{"formula": "4H-silicon carbide", "case": "vanadium-on-Si substitution, 4H polytype, charge 0, spin 1/2, on the quasi-cubic site of Si, about Cs symmetry, nucleus: C with 3 Si at 1.86 to 1.89 Å and 1 V at 1.95 Å, 1.95 Å from the atom with the most spin, mean of 3 alike", "xc": "HSE06", "isotropic ¹³C hyperfine coupling constant [MHz]": -18.4, "¹³C anisotropic hyperfine parameter b (A∥ = a + 2b) [MHz]": 0.98, "site spin magnetisation (Voronoi-cell integration) [electrons]": -0.018, "s-orbital spin population in the atom's PAW sphere [electrons]": -0.003, "Np↑ − Np↓ in the atom's PAW sphere [electrons]": -0.020}
{"formula": "C", "sg": "Fd-3m", "case": "Be on C's site next to interstitial H, charge 0, spin 1/2, about Cs symmetry, nucleus: C with 4 C at 1.53 to 1.55 Å, 2.42 Å from the atom with the most spin, mean of 2 alike", "xc": "HSE06", "remark": "probably depends on the cell's size", "isotropic ¹³C hyperfine coupling constant [MHz]": 14.3, "¹³C anisotropic hyperfine parameter b (A∥ = a + 2b) [MHz]": 5.08, "site spin magnetisation (Voronoi-cell integration) [electrons]": 0.035, "s-orbital spin population in the atom's PAW sphere [electrons]": 0.003, "Np↑ − Np↓ in the atom's PAW sphere [electrons]": 0.025}